Calculated properties

- clean (110) surface of molybdenum, surface Mo atom (bonded to 10 Mo, and to O of the adsorbate; 0.1 Å above the adsorbate-free surface's top heavy atom; one of 2 alike) beside intact adsorbed MeSO3H, surface coverage 0.89 nm⁻²: r2SCAN on r2SCAN+rVV10 geometries (remark: at best metastable, as a reacted form is lower) Bader charge of Mo (ground state) 0.14 e, Bader charge of Mo (with the core hole, counting its charge) -0.29 e